| crystal | space group | method | V/N [Å3/atom] |
|---|---|---|---|
| monoclinic Hg$_2$MgSTe$_2$ | Cm | MACE-MPA-0 (machine-learned potential) | 32.5 |